Task: estimate the detailed balance with unit sticking on RPBE//rev-vdW-DF2 result for AlHCl₂/CoAl(110) with mixed Al/Co termination (remark: the same calculation in rev-vdW-DF2 missed its lab check on binding energies).
Answer: log10 of the rate constant for desorption in s⁻¹ at 200 °C -4.0, log10 of the rate constant for desorption in s⁻¹ at 300 °C -0.5 and log10 of the rate constant for desorption in s⁻¹ at 400 °C 2.0

Q: What does PBE0-D3(BJ)//ωB97X-D3(BJ) give for the gas-phase dissociative ionization e⁻ + SnMeF2 → SnMeF⁺ + F + 2 e⁻ (remark: not checked against measurements)?
A: The minimum energy thermochemically required for the reaction at 0 K is 12.11 eV.

Task: estimate the rev-vdW-DF2//r2SCAN+rVV10 result for the reaction EtSH → SEt* + H* (by S-H scission; EtSH = ethanethiol) on amorphous HfO2 with 6.7 OH per nm² (1.19 nm² cell) (remark: not checked against measurements; one patch of a glass that a learned potential made; other bonds change too).
Answer: reaction energy to the adsorbed products relative to the separated reactants (annealed surface) -0.67 eV

Q: What does r2SCAN ΔSCF on r2SCAN+rVV10 geometries give for a surface Ge atom (bonded to 3 Ge, and to O of the adsorbate; 0.7 Å below the adsorbate-free surface's top heavy atom) beside intact adsorbed MeOH on bare Ge(100) in the p(2×2) buckled-dimer reconstruction (at a coverage of 0.78/nm²) (remark: a 3p hole stands in for the 3d one)?
A: The Ge 3d5/2 core ionization energy (relative to the vacuum level of the surface with no adsorbate, calibrated using one experimental peak) is 34.31 eV, the Ge 3d5/2 core-level shift with respect to the substrate line is 0.51 eV, the initial-state part of BE(Ge 3d5/2) − BE(substrate Ge 3d5/2) is 0.38 eV and the core-hole screening contribution to the Ge 3d5/2 BE shift relative to the substrate signal is 0.13 eV.

Task: estimate the HSE06 on r2SCAN geometries result for an O atom (bonded to 2 In and 1 Ga; 2.97 Å from the defect) at interstitial H (charge -1; as a hydroxyl; nearest metals Ga at 2.3 Å, Ga at 2.6 Å, In at 2.9 Å, Ga at 2.9 Å and Zn at 3.0 Å) in non-crystalline InGaZnO₄ formed by cooling at 270 kelvin per picosecond (remark: such values missed their lab check; a learned potential made the glass; metals trap two of the electrons, and in HSE06 such forms are almost never as stable as charge +1; includes a lasting rearrangement of the glass).
Answer: ¹⁷O quadrupole coupling constant (C_Q) 5.66 MHz

Task: estimate the HSE06 result for gadolinium-doped wurtzite Al₀.₆₇Sc₀.₃₃N (4.17% of cation sites) (zero stress, one Al₃₀Sc₁₆Gd₂N₄₈ special quasirandom structure (SQS)).
Answer: static k value perpendicular to the c-axis at fixed strain 9.59 and low-frequency dielectric constant for E ∥ c, clamped cell 13.45

Task: estimate the r2SCAN+rVV10 result for the initially clean α-MoO₃(010) surface after adsorption of 1.5 HF molecules per nm² (A = 1.29 nm² per surface cell) (remark: the slab may be too thin).
Answer: q_F from Bader charge analysis, averaged over added F with 1 H in the first coordination shell -0.76 e and mean F-H bond distance for added F coordinated to 1 H 0.944 Å

Task: estimate the rev-vdW-DF2 result for the reaction WH2(Cp)* → WH(Cp)* + H* on W(110) (remark: this method missed its lab check).
Answer: activation energy from the adsorbed reactant 0.21 eV

Q: What does LAK + Boltzmann transport give for C54 TiSi2(001) roughened by a half-monolayer strip of its own atoms between two straight steps (steps about 12.4 Å apart, 118 Å² surface cell, with a the shortest axis and c the longest) (remark: the same calculation in r2SCAN missed its lab check on pure metals; the bare face reconstructs in this cell)?
A: The diffuse scattering fraction 1 - p (0 for specular scattering) is 0.701, the dρ/d(1/t) per surface in the thick-film limit, averaged over transport directions is 11.47 μΩ cm nm, the (ρ − ρ_bulk)·t per surface of a thick film (current along [11̄0], ∥ steps) is 9.43 μΩ cm nm and the added resistivity times thickness per surface of a thick film (current perpendicular to [1-10], across the steps) is 13.55 μΩ cm nm.

Q: What does HSE06 give for O_i near the a-Al₂O₃/a-InGaZn₄O₇ interface (7.0 Å into the amorphous InGaZn4O7 from interface 2, bonded to 1 In + 3 Zn at charge +2, bonded to 1 Ga + 2 In + 1 Zn at charge -2) (remark: one site in one model; the defect moves or rebonds away from this site)?
A: The net spin moment of the cell at charge -1 is 1 μ_B, the nearest-neighbour distance of the O atom (O–Ga), q = -1 is 1.89 Å, the net atomic charge on the O atom from IAO population analysis, charge state -1 is -0.94 e and the largest Hirshfeld-projected spin on any one atom, an O atom, charge state -1 is 0.76 μ_B.

Q: What does r2SCAN on r2SCAN+rVV10 geometries give for a surface O atom (bonded to 3 Al, and to Si of the adsorbate; 0.2 Å below the adsorbate-free surface's top heavy atom) beside reacted SiH2Cl2 (split into SiH2 (on O) and 2 × Cl (on Al)) on bare (0001) surface of α-Al₂O₃ (at a coverage of 0.73/nm²) (remark: other products may be lower)?
A: The Bader atomic charge q(O) in the electronic ground state is -1.67 e and the Bader charge of O with the core hole (hole charge included) is -0.97 e.

Q: What does r2SCAN on r2SCAN+rVV10 geometries give for a surface Mo atom (bonded to H and 10 Mo, and to C and Ru of the adsorbate; 0.1 Å above the adsorbate-free surface's top heavy atom) beside intact adsorbed (2,4-dimethylpentadienyl)(ethylcyclopentadienyl)ruthenium on pristine Mo(110) (at a coverage of 0.89/nm²) (remark: partly dissociated, with a bond stretched by over 18%)?
A: The Bader atomic charge q(Mo) in the electronic ground state is 0.16 e and the Bader charge of Mo with the core hole (hole charge included) is -0.28 e.

Q: What does DD-r2SCAN give for a Zn-for-Hf substitution (Zn_Hf) in zircon-type hafnium(IV) silicate (minimum-energy configuration at every charge state) (remark: not checked against measurements)?
A: The ΔV_rel (q = -2, E_F = E_V) is 2.1 Å3, the defect relaxation volume in charge state -2 at E_F = E_CBM is -5.6 Å3, the change in formation energy per unit tensile biaxial strain in the (001) plane for charge state -2 with the Fermi level at the valence band maximum is 28 meV/% and the dE_f/dε (uniaxial stress ∥ [100], tensile ε > 0, q = -2, E_F = E_VBM) is 13 meV/%.

Q: What does LAK on r2SCAN geometries give for the P-4m2 phase of Si₃Ge in which tellurium substitutes for 12.5% of the germanium atoms (1.5×10²¹ dopants per cm³) (ordered alloy phase, periodic dopants in the neutral charge state, undoped r2SCAN lattice vectors, spin-orbit effects omitted) (remark: the same calculation in HSE06 missed its lab check)?
A: The calculated host band gap change from the same number of free electrons alone (jellium countercharge, no dopant atoms) is -0.006 eV.

Task: estimate the r2SCAN result for an O atom (bonded to 2 Ga and 1 Zn; 2.83 Å from the defect) at an O vacancy (charge +2; the missing O was bonded to 3 Ga; nearest metals Ga at 1.7 Å, Ga at 1.9 Å, Zn at 3.1 Å, Zn at 3.3 Å and Ga at 3.4 Å) in amorphous mixed oxide of indium, gallium and zinc in the atomic proportions 1:3:2 (remark: not checked against measurements; a learned potential made the glass; includes a lasting rearrangement of the glass; without the cell's charged background, about 0.2 eV higher per unit of positive charge; with the core hole its sign may differ).
Answer: O 1s binding energy shift without final-state effects, relative to the O average in the defect-free film -0.53 eV and change in the atom's initial-state O 1s binding energy on introducing the defect -0.48 eV

Q: What does r2SCAN give for an In atom (bonded to 5 O; 3.45 Å from the defect) at an O vacancy holding one H (charge -1; as H on metal; the missing O was bonded to 2 In and 2 Ga; nearest metals Ga at 2.0 Å, In at 2.1 Å, In at 2.2 Å, Ga at 2.2 Å and In at 3.5 Å) in amorphous mixed oxide of indium, gallium and zinc in the atomic proportions 3:2:1 (remark: such values missed their lab check, which had only other elements; a learned potential made the glass; metals trap two of the electrons, and in HSE06 such forms are almost never as stable as charge +1)?
A: The C_Q (e²qQ/h) of ¹¹⁵In is -92 MHz and the EFG asymmetry parameter η is 0.75.

Q: What does RPBE on rescaled r2SCAN geometries give for a freestanding 1.12-nm-thick (111)-oriented thin film of cubic RuAl (ruthenium monoaluminide) (Pm3̄m) (13 atomic layers, Al-terminated on both sides, ordered Cl adlayer of 6.5 atoms/nm² on the top surface, T = 300 K, transport along [12̄1]) (remark: not checked against measurements)?
A: The G_ball/W (ΔE_F = -0.2 eV) is 12.1 G₀/nm, the G_ball/W (ΔE_F = -0.1 eV) is 11.6 G₀/nm, the G_ball/W (ΔE_F = +0.1 eV) is 10.1 G₀/nm and the G_ball/W (ΔE_F = +0.2 eV) is 9.22 G₀/nm.

Q: What does ωB97M-V//ωB97X-D3(BJ) give for the gas-phase dissociative electron attachment e⁻ + IrCp(SMe2) → Ir(SMe2)⁻ + Cp (remark: not checked against measurements; a ground state's spin is unsure)?
A: The minimum energy thermochemically required for the reaction at 0 K is 3.12 eV.

Q: What does LAK on r2SCAN geometries give for an O atom (bonded to 1 In and 2 Ga; to 2 In and 2 Ga without the defect; 3.88 Å from the defect) at interstitial H (charge -1; as a hydroxyl; nearest metals Ga at 2.4 Å, Ga at 2.5 Å, Ga at 2.5 Å, Ga at 2.8 Å and In at 2.9 Å) in amorphous In-Ga oxide (In:Ga = 1:1) (remark: such values missed their lab check; a learned potential made the glass; it may ionize in a larger cell; metals trap two of the electrons, and in HSE06 such forms are almost never as stable as charge +1; includes a lasting rearrangement of the glass)?
A: The ¹⁷O quadrupole coupling constant (C_Q) is 4.02 MHz.

Q: What does a collision-limit estimate on CCSD(T)//PBE0-D3(BJ) give for the gas-phase reaction Cr(CO)5(thf) → Cr(CO)5 + THF (thf: tetrahydrofuran) (remark: not checked against measurements; the program warned about an electronic state)?
A: The log₁₀ of the upper-bound high-pressure-limit rate coefficient in s⁻¹ at 200 °C is 6.2, the log₁₀ of the upper-bound high-pressure-limit rate coefficient in s⁻¹ at 300 °C is 8.4 and the log₁₀ of the upper-bound high-pressure-limit rate coefficient in s⁻¹ at 400 °C is 10.0.

Q: What does r2SCAN give for a Hf-for-Sc substitution (Hf_Sc) in monoclinic ScAl₇N₈ (Cm) (alloy with an ordered atomic arrangement)?
A: The no. of unpaired e⁻ (charge +1) is 0.0 and the no. of unpaired e⁻ (charge 0) is 1.

Q: What does HSE06 ΔSCF give for an O atom (bonded to 3 Al at 1.72 to 1.93 Å; 3.0 Å from the defect's centre; 5.4 Å into the amorphous Al2O3 from the interface at the Ga face (0001) of Al0.25Ga0.75N) at an O vacancy (charge +2; 4.8 Å into the amorphous Al2O3 from the interface at the Ga face (0001) of Al0.25Ga0.75N) in a stack of Al2O3 on Al0.25Ga0.75N(0001) (remark: atoms' shifts narrowly missed their lab check; one small model of the interface; the glass has partly ordered; includes a wider rearrangement of the stack)?
A: The E_B − ⟨E_B⟩ for O 1s (average taken inside the amorphous Al₂O₃ without the defect) is 1.74 eV.

Q: What does HSE06 give for a sulfur divacancy (Va_S–Va_S) in zinc blende ZnS (minimum-energy configuration at every charge state) (remark: not checked against measurements)?
A: The V_rel (q = 0) is -28.7 Å3, the minimum dE_f/dε over defect orientations for biaxial tensile strain in the (001) plane, charge state 0 is 99 meV/%, the max. slope of formation energy vs. (001) biaxial tensile strain across orientational variants of the defect, charge 0 is 116 meV/%, the rate of change of the formation energy with uniaxial-stress tensile strain along [110], q = 0, lowest value over orientations is 29 meV/% and the dE_f/dε for uniaxial stress ∥ [110] (ε > 0 in tension, q = 0, max. over orientations) is 89 meV/%.

Task: estimate the r2SCAN ΔSCF result for an O atom (bonded to 4 Hf at 2.13 to 2.46 Å and 1 Ti at 2.30 Å; 2.2 Å into the monoclinic HfO2(010) from the electrode's outer plane) in a stack of monoclinic HfO2(010) between TiN(001) electrodes (remark: atoms' shifts narrowly missed their lab check; one small model of the interface; the stack has a lower, rebuilt form; the shift's zero is unsure by a few tenths of an eV).
Answer: ΔE_B(O 1s) relative to the m-HfO₂(010) average taken 3–5.5 Å from the metal electrode 0.58 eV

Task: estimate the PBE0-D3(BJ)//ωB97X-D3(BJ) result for the gas-phase dissociative ionization e⁻ + AsMe → As + CH3⁺ + 2 e⁻ (remark: not checked against measurements).
Answer: minimum energy thermochemically required for the reaction at 0 K 12.41 eV

Q: What does r2SCAN-D4//ωB97X-D3(BJ) give for the gas-phase ion-pair formation e⁻ + SnMe3(dmae) → SnMe3⁻ + dmae⁺ (rearranged) + e⁻ (dmae: 2-dimethylaminoethoxo) (remark: not checked against measurements)?
A: The minimum energy thermochemically required for the reaction at 0 K is 6.89 eV.

Task: estimate the r2SCAN+rVV10//rev-vdW-DF2 result for *SiH₂F → *SiH₂ + *F over Rh(211) (remark: not checked against measurements; a bond is so stretched that an adsorbate may be little more than its pieces; the slab's lower magnetic state isn't used).
Answer: ΔE_rxn (species adsorbed separately) 0.42 eV

Task: estimate the r2SCAN result for polar orthorhombic (Pca21) Hf0.5Zr0.5O2 with Mg on 3.12% of the cation sites and compensating vacancies on 1.56% of the O sites ((001) film at -3% biaxial strain, one quasi-random Zr16Hf15MgO63 cell, single domain, axis 1 the long one and 3 along the polarization as counted from fluorite) (remark: not checked against measurements).
Answer: stiffness coefficient C11 455 GPa, stiffness coefficient C22 399 GPa, stiffness coefficient C33 434 GPa, stiffness coefficient C23 164 GPa, stiffness coefficient C13 143 GPa and stiffness coefficient C12 214 GPa

Task: estimate the harmonic transition-state theory on RPBE//rev-vdW-DF2 result for WI₃_ads → WI₂_ads + I_ads on silicon-terminated tetragonal WSi₂(112).
Answer: log10 of the forward rate constant in s⁻¹ at 200 °C 12.3, log10 of the forward rate constant in s⁻¹ at 300 °C 12.3, log10 of the forward rate constant in s⁻¹ at 400 °C 12.3 and 300 °C reverse rate constant per site at unit coverages, log10(k/s⁻¹) 9.0

Task: estimate the r2SCAN+rVV10 result for Mg-doped layered hexagonal ZnO (66.7% of cation sites, layers held flat) (film constrained in plane to the (0001) net of the wurtzite phase, equibiaxial strain 0%, alloy modeled by one Mg₃₂Zn₁₆O₄₈ SQS).
Answer: CN_eff(Mg) 4.0, mean Mg bond length 1.925 Å, CN_eff(Zn) 3.5, mean Zn bond length 1.910 Å, CN_eff(O) 3.8 and mean O bond length 1.921 Å

Task: estimate the scalar-relativistic r2SCAN result for a system of two uncharged Ca atoms in free space (putative electronic ground state).
Answer: energy of the next electron configuration found above the lowest at 0.5 Å separation 0.09 eV, energy of the next electron configuration found above the lowest at 0.6 Å separation 0.72 eV, energy of the next electron configuration found above the lowest at 0.7 Å separation 0.84 eV, energy of the next electron configuration found above the lowest at 0.8 Å separation 0.53 eV, energy of the next electron configuration found above the lowest at 1 Å separation 0.51 eV and energy of the next electron configuration found above the lowest at 1.1 Å separation 0.26 eV

Task: estimate the r2SCAN result for an orthorhombic Hf₀.₅Zr₀.₅O₂ MIM capacitor with (111)-oriented TiN electrodes, 5.6 added O atoms per nm² and one N replaced by Cl (in the electrode, 0.9 Å from interface 1, coordinated by 6 Ti, 6.3×10¹³ cm⁻²) (remark: one site in one model; not checked against measurements).
Answer: defect formation energy at the electrode Fermi level, referenced to Cl₂ and N₂ molecules 4.55 eV